Computed values

r2SCAN+rVV10 run on NbTe₂IBr₅ [P1̄, triclinic] finished: net magnetic moment μ = 0.00 μB per atom
DD-r2SCANH with spin-orbit coupling run on Cu₅ScS₄ [P2/m, monoclinic] finished: calculated bandgap energy = 1.56 eV
r2SCAN+rVV10 fit to orders run on NbVO₄ [I4₁md, tetragonal], transition: Curie finished: Curie temperature T_C in the mean-field approximation (energy-mapping method) = 205 K, Curie-Weiss temperature from energy mapping = 205 K, spin-wave bandwidth (total-energy mapping method) = 111 meV, spin wave stiffness coefficient from exchange constants fitted to spin configurations = 68 meV Å²
an optimally tuned hybrid (PBE-based) run on LuSBr [Pmmn] finished: tuned amount of Fock exchange in the short range = 29.9 %, Wannier spread Ω of the orbital used for tuning = 2.18 Å²
r2SCAN+rVV10 run on RbMgAs [P63/mmc] finished: calculated smallest direct band-gap energy E_g,dir = 1.09 eV
r²SCAN run on Hf₅Ni₁₂ [I4̄m2, tetragonal] finished: density = 11.30 g cm⁻³, signed distance to the hull of all other phases (positive above) = 134 meV atom⁻¹, cohesive energy per atom = 5.52 eV per atom, N(E_F) = 0.57 per eV per atom
r2SCAN+rVV10 run on Li₆Ge₂C₆Te₅ [R3̄m, rhombohedral] finished: calculated bandgap energy = 0.00 eV
G₀W₀@r2SCAN run on wurtzite CdSe [P63mc], gap: G0W0, wavelength: 589, thickness: 500 finished: one-shot GW gap E_g to which the spectrum is adjusted = 1.82 eV [measured: band gap 1.7 eV (bulk)]
r²SCAN run on CuSi₂P₃ [Cmc2₁, orthorhombic] finished: atomic volume = 17.8 Å3/atom
r²SCAN run on CsLi(BF4)2 [P-4] finished: density = 2.25 g cm⁻³, cohesive energy per atom = 4.93 eV per atom
HSE run on CsSnI₃ [R3̄, rhombohedral] finished: net magnetic moment μ = 0.00 μB per atom
r2SCAN+rVV10 run on RbBiSb [C2/m, monoclinic] finished: enthalpy of formation = -0.34 eV per atom
r²SCAN run on Ba₂CuTeO₆ [I4/mmm, tetragonal] finished: density = 6.85 g cm⁻³, signed distance to the hull of all other phases (positive above) = 7 meV atom⁻¹, cohesive energy per atom = 4.73 eV per atom
r2SCANh run on SrCa₂Ge₂O₇ [I4/mmm, tetragonal] finished: atomic volume = 11.3 Å3/atom
r²SCAN run on CeIr₂Pt₂B₄ [P4̄, tetragonal] finished: enthalpy of formation = -0.57 eV per atom
r2SCAN+D4 run on N₃S₃F₃ [R3̄, rhombohedral] finished: calculated smallest direct band-gap energy E_g,dir = 4.45 eV
r²SCAN run on LuTaO4 [P2/c] finished: enthalpy of formation = -3.46 eV per atom
r²SCAN run on CoF₄ [P2₁/c, monoclinic] finished: density = 3.66 g cm⁻³, cohesive energy per atom = 3.46 eV per atom
GGA-PBE run on Hg₃TeCl₄ [P3, trigonal] finished: density = 4.24 g cm⁻³, signed distance to the hull of all other phases (positive above) = 27 meV atom⁻¹, cohesive energy per atom = 1.63 eV per atom [measured: Hg3TeCl4 (orthorhombic): density 6.52 g/cm³]
r²SCAN run on BaZn(CO3)2 [P63/m] finished: signed distance to the hull of all other phases (positive above) = 25 meV atom⁻¹
r²SCAN run on MgZr₃Nb₆ [P4mm, tetragonal] finished: net magnetic moment μ = 0.00 μB per atom
r²SCAN run on YBiThO₆ [P1, triclinic] finished: density = 8.54 g cm⁻³, cohesive energy per atom = 6.01 eV per atom
r²SCAN run on HoAg₂Si₂ [I4/mmm, tetragonal] finished: density = 7.99 g cm⁻³, signed distance to the hull of all other phases (positive above) = -11 meV atom⁻¹, N(E_F) = 0.19 per eV per atom
r²SCAN run on VMoC₂ [P6₃/mmc, hexagonal] finished: density = 7.39 g cm⁻³, signed distance to the hull of all other phases (positive above) = 93 meV atom⁻¹, cohesive energy per atom = 6.67 eV per atom, N(E_F) = 0.42 per eV per atom